formula  space group  system  method  remark  result
cubic Al16Ir7Ti6  #225  palladium atom occupying an iridium lattice site (PdIr) (site 1 of 2), 1/7 substitution  DFT-r2SCAN  -  D(E) averaged from about 0.4 eV below to about 0.4 eV above E_F 0.432 states/eV per atom
Fe4Ni  R-3m  (10-11) surface, 6.3 Å film  r2SCAN+rVV10  -  D(E) averaged from about 0.2 eV below to about 0.2 eV above E_F 0.850 states/eV per atom; degree of spin polarisation around E_F -64.11 %; largest atomic spin magnetic moment 3.143 μ_B
rhombohedral Sr2PAt  #166  neutral astatine-on-strontium antisite defect (AtSr), supercell of 28 atoms  B1WC  -  net magnetic moment of the simulation cell (spin only) 1 μ_B; largest atomic spin magnetic moment 0.200 μ_B
orthorhombic UBC  #63  neutral hydrogen interstitial defect (H_i), 24-atom host supercell, chemical potentials taken from the elemental phases  DFT-PBEsol  -  E_form 0.0 eV
Ba2SrIn2As4  C2/m  -  DFT-PBEsol  -  separation of the closest pair of atoms 2.602 angstrom
orthorhombic PdRuGeSi(100) surface  #31  9.4 Å thick film  OFR2  -  workfunction 4.6 eV
orthorhombic CoSc2P  #38  -  r2SCAN+rVV10  -  D(E) averaged from about 0.4 eV below to about 0.4 eV above E_F 0.646 states/eV per atom
rhombohedral AlGa4As4Sb  #160  -  DFT-r2SCAN  -  heat of formation -0.4 eV per atom
NaBH3  P-1  neutral B vacancy, 60-atom cell  r2SCAN+D3(BJ)-ATM  -  net magnetic moment of the simulation cell (spin only) 1 μ_B; largest atomic spin magnetic moment 0.028 μ_B
tetragonal B2AsP  #115  neutral arsenic-on-boron antisite defect (AsB), 32-atom host supercell, chemical potentials taken from the elemental phases  DFT-r2SCAN  -  E_form 4.5 eV
GdCoC  P42/mmc  B substituting for C, 1 in 8  BEEF-vdW  doubtful  D(E) averaged from about 0.4 eV below to about 0.4 eV above E_F 0.697 states/eV per atom; degree of spin polarisation around E_F 27.80 %; net magnetic moment of the simulation cell (spin only) 52.7 μ_B; largest atomic spin magnetic moment 6.799 μ_B
NiCuAl2  Fm-3m  (110) surface, 10.3 Å film  DFT-HSE06  -  workfunction 4.8 eV